Computed values

* the reaction CH3C(CH3)CH3* → CH3C(CH2)CH3* + H* on Ru(10-15): harmonic transition-state theory on r2SCAN+rVV10//rev-vdW-DF2 (remark: the same calculation in rev-vdW-DF2 missed its lab check on barriers) base-10 logarithm of the forward reaction rate constant in s⁻¹ at 200 °C 12.8, base-10 logarithm of the forward reaction rate constant in s⁻¹ at 300 °C 12.9, base-10 logarithm of the forward reaction rate constant in s⁻¹ at 400 °C 12.9, log10 of the reverse rate constant in s⁻¹ at 300 °C, per site at unit coverages 5.4
* cobalt disilicide (Fm-3m, #225), free-standing 1.64 nm diameter [100] nanowire, 90-atom Co30Si60 repeat unit: RPBE on rescaled r2SCAN geometries (remark: not checked against measurements; partly reconstructed from the ideal cut) energy per atom relative to the bulk crystal at 0 K 0.333 eV per atom, (E − E_bulk)/A at 0 K (A the nominal surface area) 1.71 J/m^2